Compound & Symmetry & Case & lab value & Theory & Remark & Result \\
\hline
Ga$_{3}$PAs$_{2}$ & Imm2, orthorhombic & neutral point defect $\mathrm{As_{Ga}}$ (next to 2 As and 2 P), vs. pure elements, 30 atoms/cell & - & DFT (PBEsol) & - & energy of formation 2.16 eV \\
Si3CGe2 & I-4m2 & P substituting for C, 1 in 5 & - & DFT (PBE) & - & density of states within about 0.4 eV of the Fermi energy 0.149 states/eV per atom \\
ordered SnS$_{0.5}$SeTe$_{0.5}$ & Pm, monoclinic & two-dimensional structure, number of layers: 2 & - & rev-vdW-DF2 & doubtful & vacuum work function 5.60 eV \\
Na3VO4 & I-42m & (100) surface, 5.0 Å film & - & DFT (PBEsol) & - & average nearest-neighbor distance 1.876 Å; slab thickness between the outermost nuclei 3.652 Å; shortest interatomic distance d$_{min}$ 1.690 Å \\
Si$_{2}$N$_{2}$O (disilicon dinitride oxide) & - & thin (110)-oriented layer, ~9 Å thick, outermost N replaced by Sb & - & HSE06@PBE & - & electron affinity (EA) 4.13 eV \\
ordered Sb$_{2}$Se$_{1.5}$Te$_{1.5}$ & C2/m, monoclinic & - & - & PBEsol+D3(BJ) & doubtful: it includes the strain energy of another functional's geometry & formation energy -0.17 eV atom⁻¹ \\
cobalt platinum nickel silicide (CoPtNi$_{2}$Si$_{4}$) & Pm, monoclinic & - & - & PET-OMat-S (machine-learned potential) & - & modulus of rigidity (Hill average) 72.91 GPa; Hill Young's modulus E$_{H}$ 191.9 GPa; polycrystalline Poisson's ratio ν (Hill average) 0.316 \\
Si3GeSn2 & P3m1 & - & - & DFT (PBE) & doubtful & density of states within about 0.2 eV of the Fermi energy 0.021 states/eV per atom \\
HfLiGa & P-6m2 & (11-20) surface, 11.0 Å film & - & DFT (r2SCAN) & - & vacuum work function 4.04 eV \\
BP (boron phosphide) & P6$_{3}$/mmc, hexagonal & two-dimensional structure, 1 ML & - & hybrid DFT (HSE06) & - & electron affinity (EA) 4.05 eV \\
cesium thallium titanium fluoride (CsTlTiF$_{6}$) & P3m1, trigonal & - & - & DFT (PBEsol) & doubtful & hole effective mass (harmonic mean over directions) 2.572 m0 \\
CaHF & F-43m & - & - & DFT (r2SCAN) & doubtful: it includes the strain energy of another functional's geometry & formation energy -2.44 eV atom⁻¹ \\
CuO & P42/mmc & (101) surface, 5.1 Å film & CuO (C2/c): work function 5.34 eV (photoemission) & DFT (PBE) & - & vacuum work function 5.58 eV \\
ordered CdS$_{0.5}$Se$_{0.5}$ (11$\bar{2}$0) & P3m1, trigonal & film thickness 8.6 Å & - & PBE+D3(BJ) & doubtful: it includes the strain energy of another functional's geometry & specific surface energy 0.43 J m-2 \\
marcasite-type osmium diantimonide (100) & - & film thickness 11.9 Å & - & DFT (r2SCAN) & - & specific surface energy 2.00 J m-2 \\
Fe-Ni compound Fe$_{5}$Ni$_{3}$ & C222, orthorhombic & +2% in-plane biaxial strain, (001)-oriented (pseudocubic {110}) & - & LDA (VWN) & - & density of states within about 0.4 eV of the Fermi energy 1.249 states/eV per atom; spin polarization P close to the Fermi level -25.15 %; largest single-site spin moment (m$_{max}$) 2.535 Bohr magnetons \\